Crystal, Symmetry, System, Functional, Result
InAu2Bi, Pm, at 2 GPa, DFT-PBEsol, distance from Au to its farthest first-shell neighbor 3.265 Å; relative volume variation -2.139 %
Rb2AuCl, Cmcm, -2.4% uniaxial strain along [010], DFT-HSE06, distance from Au to its farthest first-shell neighbor 3.013 Å; mean lateral strain ε_lat 0.577 %
Ag10PtAu, Fmmm, +3% biaxial strain in the (100) plane, DFT-r2SCAN, distance from Au to its farthest first-shell neighbor 2.986 Å; lattice strain Δd/d0 of the (100) planes -2.417 %
PdNiAuIn, Pmmm, -3% biaxial strain in the (001) plane, DFT-r2SCAN, distance from Au to its farthest first-shell neighbor 2.876 Å; lattice strain Δd/d0 of the (001) planes 3.400 %
AuGeAs2, C2/m, +3% biaxial strain in the (100) plane, DFT-r2SCAN, distance from Au to its farthest first-shell neighbor 2.849 Å; lattice strain Δd/d0 of the (100) planes -0.745 %